Simulation summary

We ran r2SCAN on HSE06 geometries on the Fe-Li pair (Fe_Ga–Li_Ga) in monoclinic Ga2O3 (charge +1, spin 3, on the Ga site with 4 O at a mean 1.84 Å and the Ga site with 6 O at a mean 2.00 Å, about C1 symmetry, nucleus: O with 1 Fe at 1.71 Å, 1 Li at 1.96 Å and 1 Ga at 2.04 Å, 1.71 Å from the atom with the most spin) and found that its ¹⁷O NQCC is -5.61 MHz and its Voronoi atomic spin population ρ is 0.198 electrons.
We ran DD-PBE0 on HSE06 geometries on the Mg-S pair (Mg_Hf–S_O) in baddeleyite-type HfO2 (charge +1, spin 1/2, on the O site with 3 Hf at a mean 2.08 Å, about C1 symmetry, nucleus: O with 3 Hf at 2.10 to 2.18 Å and 1 Mg at 2.13 Å, 2.92 Å from the atom with the most spin) (remark: this charge is never the stable one; the sign means little, as η is near 1) and found that its ¹⁷O NQCC is 1.22 MHz.
We ran r2SCAN on HSE06 geometries on the Ca-Ge pair (Ca_Al–Ge_Al) in α-Al2O3 (charge +1, spin 1/2, about C1 symmetry, nucleus: O with 4 Al at 1.84 to 1.98 Å, 2.8 Å from the atom with the most spin) and found that its ¹⁷O NQCC is 1.99 MHz and its Voronoi atomic spin population ρ is 0.030 electrons.
We ran r2SCAN on HSE06 geometries on the Al-Al pair (Al_Zr–Al_Zr) in monoclinic ZrO2 [P21/c] (charge -1, spin 1/2, about C1 symmetry, nucleus: O with 1 Al at 1.92 Å and 1 Zr at 2.22 Å, with the most spin) (remark: this charge is never the stable one) and found that its ¹⁷O NQCC is -11.7 MHz and its Voronoi atomic spin population ρ is 0.709 electrons.
When a S substitutional on O in magnesium oxide (MgO) (charge +3, spin 1/2, about C1 symmetry, nucleus: O with 6 Mg at 2.10 to 2.17 Å, 2.84 Å from the atom with the most spin) is calculated with r2SCAN on HSE06 geometries (remark: this charge is never the stable one), the ¹⁷O NQCC is 1.62 MHz and the Voronoi atomic spin population ρ is 0.096 electrons.
When the N-P pair (N_O–P_Si) in zircon-type HfSiO4 (charge -1, spin 1/2, about C1 symmetry, nucleus: O with 1 Si at 1.61 Å and 2 Hf at 2.17 to 2.18 Å, 2.17 Å from the atom with the most spin) is calculated with HSE06 (remark: this charge is never the stable one; the sign means little, as η is near 1), the ¹⁷O NQCC is 2.78 MHz and the asymmetry parameter of the electric-field-gradient (EFG) tensor is 0.99.
We ran r2SCAN on HSE06 geometries on a W substitutional on In in indium gallium zinc oxide (InGaZnO4) [P2/m] (Ga and Zn ordered in rows, charge +1, spin 1, on the In site with 6 O at a mean 2.19 Å, about C2h symmetry, nucleus: O with 1 Ga at 1.96 Å and 3 In at 2.19 to 2.23 Å, 3.94 Å from the atom with the most spin, mean of 4 alike) (remark: sensitive to the k-mesh) and found that its ¹⁷O NQCC is -1.33 MHz and its Voronoi atomic spin population ρ is 0.005 electrons.
We ran r2SCAN on HSE06 geometries on Bi on Ti's site in anatase TiO2 [I41/amd] (charge 0, spin 1/2, about D2d symmetry, nucleus: O with 3 Ti at 1.88 to 2.04 Å, 4.35 Å from the atom with the most spin, mean of 4 alike) (remark: this charge is never the stable one) and found that its ¹⁷O NQCC is -1.08 MHz and its Voronoi atomic spin population ρ is 0.015 electrons.
We ran r2SCAN on HSE06 geometries on N on P's site next to O on P's site in zinc-blende InP [F-43m] (charge 0, spin 1/2, about Cs symmetry, nucleus: O with 3 In at 2.19 to 2.20 Å, part of the defect, 3.15 Å from the atom with the most spin) and found that its ¹⁷O NQCC is 5.41 MHz and its Voronoi atomic spin population ρ is 0.076 electrons.
We ran r2SCAN on HSE06 geometries on a vacancy of O next to a vacancy of O in ZrSiO4 [I41/amd] (charge -1, spin 1/2, about C2 symmetry, nucleus: O with 1 Si at 1.63 Å and 2 Zr at 2.14 to 2.27 Å, 4.03 Å from the atom with the most spin, mean of 2 alike) (remark: this charge is never the stable one; the sign means little, as η is near 1) and found that its ¹⁷O NQCC is -2.51 MHz.
When the La-La pair (La_Zr–La_Zr) in hafnium zirconium oxide (HfZrO4) [Pc] (polar orthorhombic phase, Hf and Zr in alternate (001) planes, charge -1, spin 1/2, about C1 symmetry, nucleus: O with 1 O at 2.06 Å, 1 Hf at 2.08 Å, 1 Zr at 2.12 Å and 1 La at 2.30 Å, with the most spin) is calculated with r2SCAN on HSE06 geometries (remark: this charge is never the stable one), the ¹⁷O NQCC is -7.87 MHz and the Voronoi atomic spin population ρ is 0.486 electrons.
We ran PBEsol on HSE06 geometries on a Cr substitutional on In in bixbyite In2O3 (charge +2, spin 1/2, on the In site with 6 O at a mean 2.19 Å, about C2 symmetry, nucleus: O with 1 Cr at 1.82 Å and 3 In at 2.32 to 2.36 Å, 1.82 Å from the atom with the most spin, mean of 2 alike) (remark: the sign means little, as η is near 1) and found that its ¹⁷O NQCC is 3.01 MHz.